Crystal	Space group	Case	Functional	Remark	Cleavage energy [J/m²]
Nb2HfTe6	C2/m	nanosheet, 1-layer	r2SCAN+D3(BJ)	-	0.32
W4NbS10	Cm	nanosheet, 2-layer-thick film	r2SCAN+D3(BJ)	-	0.51
InClBr2	C2	nanosheet, 1-layer	PET-OMAD-S+D3(BJ) (machine-learned potential)	-	0.27
MoWS3Se	Pmc2_1	nanosheet, 3-layer-thick film	PET-MAD-S 1.6+D3(BJ) (machine-learned potential)	-	0.50
SnHf2Se6	P-31m	nanosheet, 4-layer-thick film	HSE06+D3	-	0.24
TlMoOCl4	C2	nanosheet, 1-layer	LDA	doubtful	0.31
N2S3Cl2	P2_1	nanosheet, 1-layer	rVV10	-	0.32
PtSSe	P-3m1	nanosheet, 2-layer-thick film	r2SCAN+D3(BJ)	-	0.46
Hf3Pt2Se10	C2/m	sheet, 2 layers	HSE06+D3	-	0.27
SnWS4	Pmmn	nanosheet, 4-layer-thick film	rVV10	-	0.47
Sc2CF2	R-3m	sheet, 3 layers	rev-vdW-DF2	-	0.22
ordered GeSe0.5Te0.5	Pmc2_1	nanosheet, 4-layer-thick film	r2SCAN+rVV10	doubtful: the cells may differ in a second way, such as a distortion that only some of them made, so their differences needn't come from the stated change	0.64